Q: What does ωB97M(2) with measured sublimation enthalpies and rev-vdW-DF2's formation energy of the solid give for the reaction CoCp2(g) + 2 SiH4(g) → CoSi2(s) + 5 C2H2(g) + 4 H2(g) (remark: the same calculation in ωB97M-V missed its lab check)?
A: The enthalpy of reaction at 298 K is 8.52 eV.

Task: estimate the ωB97M(2) with measured sublimation enthalpies and rev-vdW-DF2's formation energy of the solid result for the reaction 3 Rh(Me-amd)(CO)2(g) + 2 Si2H6(g) → Rh3Si4(s) + 3 CH3NCCH2(g) + 3 HCN(g) + 6 CO(g) + 21/2 H2(g) (Me-amd: N,N'-dimethylacetamidinate) (remark: the same calculation in ωB97M-V missed its lab check).
Answer: enthalpy of reaction at 298 K 4.83 eV

Q: What does ωB97M-V with measured sublimation enthalpies and rev-vdW-DF2's formation energy of the solid give for the reaction Ti(CH3CH(CH3)O)4(g) + 5 AlH(CH3)2(g) → TiAl(s) + 4 Al(CH3CH(CH3)O)(CH3)2(g) + 3/2 H2(g) + 2 CH4(g) (remark: this method missed its lab check)?
A: The enthalpy of reaction at 298 K is -4.17 eV.

Q: What does ωB97M(2) with measured sublimation enthalpies give for the reaction Ni(CH2CHCH2)Cp(g) + (CH3)2NNH2(g) → Ni(s) + 8/3 CH3CHCH2(g) + 2 HCN(g) (remark: the same calculation in ωB97M-V missed its lab check)?
A: The enthalpy of reaction at 298 K is 1.34 eV.

Q: What does CCSD(T) with measured sublimation enthalpies and rev-vdW-DF2's formation energy of the solid give for the reaction TiCpCl3(g) + 7 SiH3Cl(g) → TiSi2(s) + CpH(g) + 5 SiCl2(g) + 10 H2(g)?
A: The enthalpy of reaction at 298 K is 7.44 eV.

Q: What does ωB97M-V with measured sublimation enthalpies and rev-vdW-DF2's formation energy of the solid give for the reaction 2 Ni(PF3)4(g) + 27 AlH3(N(CH3)3)(g) → Ni2Al3(s) + 24 AlF(g) + 27 N(CH3)3(g) + 57/2 H2(g) + 8 PH3(g) (remark: this method missed its lab check)?
A: The enthalpy of reaction at 298 K is 14.91 eV.

Q: What does CCSD(T) with measured sublimation enthalpies and rev-vdW-DF2's formation energy of the solid give for the reaction MoI4(g) + 10/3 SiH3CH3(g) → MoSi2(s) + 4/3 SiI3CH3(g) + 4 H2(g) + 2 CH4(g)?
A: The enthalpy of reaction at 298 K is -5.19 eV.

Task: estimate the ωB97M(2) with measured sublimation enthalpies result for the reaction W(C6H6)2(g) + 15/2 O2(g) → W(s) + C6H6(g) + 6 CO2(g) + 3 H2O(g) (remark: the same calculation in ωB97M-V missed its lab check).
Answer: enthalpy of reaction at 298 K -33.98 eV

Q: What does ωB97M(2) with measured sublimation enthalpies and rev-vdW-DF2's formation energy of the solid give for the reaction 5 Ni(Me-amd)2(g) + 7/2 Al(CH3)3(g) → Ni5Al3(s) + 1/2 Al(Me-amd)(CH3)2(g) + 19/2 CH3CHNCH3(g) + 19/2 HCN(g) + 19/2 CH4(g) (Me-amd: N,N'-dimethylacetamidinate) (remark: the same calculation in ωB97M-V missed its lab check)?
A: The enthalpy of reaction at 298 K is 1.79 eV.

Task: estimate the CCSD(T) with measured sublimation enthalpies result for the reaction Ir(hfac)(CO)2(g) + BH3(g) → Ir(s) + BH2OC(CF3)(CHC(CF3)(O))(g) + 2 CO(g) + 1/2 H2(g) (hfac: hexafluoroacetylacetonate).
Answer: enthalpy of reaction at 298 K -0.71 eV

Q: What does ωB97M(2) with measured sublimation enthalpies give for the reaction Mo(PhMe)2(g) + 20/3 (CH3)2NNH2(g) → Mo(s) + 20/3 CH3NCH2(g) + 20/3 HCN(g) + 22/3 CH4(g) (remark: the same calculation in ωB97M-V missed its lab check)?
A: The enthalpy of reaction at 298 K is 1.49 eV.

Q: What does CCSD(T) with measured sublimation enthalpies give for the reaction Cu(P(CH3)3)Cp(g) + 1/2 HCOOH(g) → Cu(s) + CpH(g) + P(CH3)3(g) + 1/2 CO2(g)?
A: The enthalpy of reaction at 298 K is 0.19 eV.

Task: estimate the CCSD(T) with measured sublimation enthalpies and rev-vdW-DF2's formation energy of the solid result for the reaction 31 NiCp(NO)(g) + 31 SiHCl3(g) + 105 H2(g) → Ni31Si12(s) + 31 CpH(g) + 19 SiCl2(g) + 55 HCl(g) + 31 NH3(g) + 31 H2O(g).
Answer: enthalpy of reaction at 298 K -47.14 eV

Q: What does CCSD(T) with measured sublimation enthalpies give for the reaction RhF6(g) + 3 CH3CH2OH(g) → Rh(s) + 3 CH3CHO(g) + 6 HF(g)?
A: The enthalpy of reaction at 298 K is -8.51 eV.

Task: estimate the CCSD(T) with measured sublimation enthalpies result for the reaction Pt(CH3)2(cod)(g) + 10 O2(g) → Pt(s) + 10 CO2(g) + 9 H2(g) (cod: 1,5-cyclooctadiene).
Answer: enthalpy of reaction at 298 K -41.76 eV

Q: What does CCSD(T) with measured sublimation enthalpies give for the reaction Ru(PhEt)(chd)(g) + 5/2 (CH3)3CNH2(g) → Ru(s) + 43/4 C2H4(g) + 5/2 HCN(g) (PhEt: ethylbenzene, chd: 1,3-cyclohexadiene)?
A: The enthalpy of reaction at 298 K is 10.37 eV.

Task: estimate the CCSD(T) with measured sublimation enthalpies and rev-vdW-DF2's formation energy of the solid result for the reaction W(CH3)6(g) + 2 SiH2I2(g) → WSi2(s) + 6 CH3(g) + 4 HI(g).
Answer: enthalpy of reaction at 298 K 7.30 eV

Task: estimate the ωB97M(2) with measured sublimation enthalpies and rev-vdW-DF2's formation energy of the solid result for the reaction Ru(EtCp)2(g) + AlH3(N(CH3)3)(g) → RuAl(s) + 23/18 EtCpH(g) + 1/18 N(CH3)3(g) + 17/18 CH3NCH2(g) + 3 C2H4(g) (EtCpH: 1-ethylcyclopentadiene) (remark: the same calculation in ωB97M-V missed its lab check).
Answer: enthalpy of reaction at 298 K 2.10 eV

Q: What does CCSD(T) with measured sublimation enthalpies and rev-vdW-DF2's formation energy of the solid give for the reaction NbCp(CO)4(g) + 10/3 SiH2I2(g) → NbSi2(s) + 5/3 CH3CCH(g) + 4/3 SiI2(g) + 4 CO(g) + 1/2 H2(g) + 4 HI(g)?
A: The enthalpy of reaction at 298 K is 6.50 eV.

Q: What does ωB97M-V with measured sublimation enthalpies and rev-vdW-DF2's formation energy of the solid give for the reaction Ni(CH2CHCH2)2(g) + 3 [Al(CH3)2Cl]2(g) → NiAl(s) + 2 Al(CH2CHCH2)(CH3)2(g) + 3 Al(CH3)Cl2(g) + 5 CH3(g) (remark: this method missed its lab check)?
A: The enthalpy of reaction at 298 K is 10.59 eV.

Q: What does CCSD(T) with measured sublimation enthalpies and rev-vdW-DF2's formation energy of the solid give for the reaction ScCp3(g) + 3 Al(CH3)3(g) → Al3Sc(s) + 24/5 CpH(g) + 33/5 H2(g)?
A: The enthalpy of reaction at 298 K is 6.09 eV.

Q: What does ωB97M(2) with measured sublimation enthalpies give for the reaction 1/2 [CoCl2]2(g) + SiH4(g) → Co(s) + SiCl2(g) + 2 H2(g) (remark: the same calculation in ωB97M-V missed its lab check)?
A: The enthalpy of reaction at 298 K is -0.19 eV.

Q: What does CCSD(T) with measured sublimation enthalpies and rev-vdW-DF2's formation energy of the solid give for the reaction 7 Al(CH3CH(CH2)CH3)3(g) + RuF5(g) → RuAl2(s) + 5 Al(CH3CH(CH2)CH3)2F(g) + 11 CH3C(CH2)CH3(g) + 11/2 H2(g)?
A: The enthalpy of reaction at 298 K is -8.39 eV.

Task: estimate the ωB97M(2) with measured sublimation enthalpies and rev-vdW-DF2's formation energy of the solid result for the reaction Ni(acac)2(g) + SiH3Cl(g) → NiSi(s) + 2 Hacac(g) + HCl(g) (Hacac: acetylacetone (enol), acac: acetylacetonate) (remark: the same calculation in ωB97M-V missed its lab check).
Answer: enthalpy of reaction at 298 K -0.37 eV

Q: What does ωB97M-V with measured sublimation enthalpies and rev-vdW-DF2's formation energy of the solid give for the reaction Cu(hfac)(cod)(g) + Al(CH3)3(g) + 10 H2(g) → CuAl(s) + cod(g) + CH3CCH(g) + C2H4(g) + 3 CH4(g) + 2 H2O(g) + 6 HF(g) (cod: 1,5-cyclooctadiene, hfac: hexafluoroacetylacetonate) (remark: this method missed its lab check)?
A: The enthalpy of reaction at 298 K is -4.64 eV.